Simulation summary

CuCrO4 in Cmcm (element: Cu) was studied in PBEsol+U+V (U and V by linear response), where its largest magnetic moment on any atom calculated with PBEsol+U+V equals 0.75 μB. V2Mo3O12 in C2/c (element: V) was studied in PBEsol+U+V (U and V by linear response), where its largest magnetic moment on any atom calculated with PBEsol+U+V equals 1.50 μB.